Simulation summary

BrCuS3 in No. 53; r2SCAN shifted to the HSE06 gap; RI (long-wavelength limit): 2.42; electronic dielectric constant: 5.86; refractive index at a wavelength of 589 nm: 2.60; double refraction at long wavelengths: 0.413; birefringence (λ = 589 nm): 0.487; direct-transition absorption onset at α = 1 × 10⁴ cm⁻¹: 2.74 eV
Na2PS2Se in No. 12; r2SCAN shifted to the HSE06 gap; RI (long-wavelength limit): 2.09; electronic dielectric constant: 4.35; refractive index at a wavelength of 589 nm: 2.17; double refraction at long wavelengths: 0.149; birefringence (λ = 589 nm): 0.163; Abbe's number: 18